Simulation summary

## Sc2Se3 in C2/m
r²SCAN shifted to the HSE06 gap results
n at 589 nm along the indicatrix axis 8° from the crystallographic c axis: 3.25
n (E ∥ b, λ = 589 nm): 3.29
RI at 589 nm (almost normal to the bc plane): 3.34

## monoclinic Ba3O6P in Cm
r²SCAN shifted to the HSE06 gap results
calculated E_onset − E_g: 0.00 eV
threshold energy for direct absorption of 10 per micrometer: 2.44 eV
direct-transition absorption coefficient α(589 nm): 0.00 per μm
maximum theoretical PV efficiency for a 0.5-micrometer-thick absorber (direct absorption only): 13.6 %

## monoclinic Ag4SbSe4 in C2/m
r²SCAN+rVV10 results
remark: metallic, and in good metals electrons carry most of the heat
Pugh ratio (K/G): 1.56
longitudinal acoustic velocity: 2.39 km s⁻¹
transverse speed of sound: 1.40 km s⁻¹
mean sound velocity v_m: 1.56 km s⁻¹
θ_Debye: 165 K
amorphous limit of the lattice thermal conductivity: 0.37 W m⁻¹ K⁻¹

## orthorhombic Ge4La2Rh5 in Fmmm
r²SCAN results
per-atom electron population of the occupied La(5d) states: 2.0
mean energy of the filled lanthanum 5d states measured from the Fermi level: -2.81 eV
per-atom electron population of the occupied La(4f) states: 0.2
mean energy of the filled lanthanum 4f states measured from the Fermi level: -2.05 eV
per-atom electron population of the occupied Rh(4d) states: 8.4
mean energy of the filled rhodium 4d states measured from the Fermi level: -2.94 eV

## orthorhombic In5Rh6Sc in Cmmm
r²SCAN results
calculated bandgap energy: 0.00 eV

## monoclinic K2NaZn2H5C4O14 in P21/c
r²SCAN+rVV10 results
hole mass 3° off the ab-plane normal: 6.0 m₀
hole effective mass along [010]: 15 m₀
m_h* (3° from a): 18 m₀

## monoclinic Ba2CuF14Fe2Mg in C2/c
r²SCAN+U results
energy above the convex hull: 22 meV/atom
volumetric mass density: 4.69 g cm⁻³

## monoclinic B2S4Sn in P21/c
r²SCAN shifted to the HSE06 gap results
refractive index in the long-wavelength limit: 2.67
electronic dielectric constant: 7.15
index of refraction at 589 nm: 2.90
optical birefringence (λ → ∞): 0.065
birefringence at a wavelength of 589 nm: 0.079
threshold energy for direct absorption of 1 per micrometer: 2.81 eV

## trigonal Cl6InNaZn in P-31c
r²SCAN+rVV10 results
electron effective mass m*: 0.61 m₀

## orthorhombic NTa3Zn in Cmcm
r²SCAN results
ΔE_f: -0.62 eV per atom

## monoclinic AuCu6Pt3 in P21/m
r²SCAN results
plasma energy: 5.16 eV
v_F,rms: 6.36 ×10⁵ m/s
ρλ: 12.6 ×10⁻¹⁶ Ω m²
ω_p,min: 4.81 eV
plasma frequency along the direction where it is highest: 5.42 eV
ρ_0λ along the best axis: 11.4 ×10⁻¹⁶ Ω m²

## monoclinic CNa2O7PTl in P21/m
r²SCAN results
C–O nearest-neighbor distance: 1.25 Å
P–O nearest-neighbor distance: 1.53 Å
Tl–O nearest-neighbor distance: 2.21 Å
Na–O nearest-neighbor distance: 2.26 Å